DFT results

According to r2SCAN+rVV10, P42/nmc tetragonal ZrO<sub>2</sub> containing 12.5% lanthanum and 6.25% tungsten on the metal sites (no applied stress, one SQS realization with cell contents Zr<sub>26</sub>La<sub>4</sub>W<sub>2</sub>O<sub>64</sub>) (remark: the tetragonal cell is distorted, and is tetragonal only on average; the cell is held, and may deform if free) has a mean Z* of La of 4.29 e, a mean Z* of Zr of 5.46 e, a mean Z* of W of 6.85 e and a mean Z* of O of -2.70 e.

At the transition-state theory on RPBE with r2SCAN+rVV10's prefactor level, one Zr adatom at the triangular-microfaceted B step of the Cu(111) surface (remark: the same calculation in r2SCAN+rVV10 missed its lab check on barriers; the adatom is metastable, as it's lower once it enters or rearranges the surface) shows an edge-diffusion jump rate per path along the base of the step at 25 °C of 1.9e+09 s⁻¹, an edge-diffusion jump rate per path along the base of the step at 100 °C of 7.6e+09 s⁻¹, an edge-diffusion jump rate per path along the base of the step at 250 °C of 3.7e+10 s⁻¹ and an edge-diffusion jump rate per path along the base of the step at 400 °C of 9e+10 s⁻¹.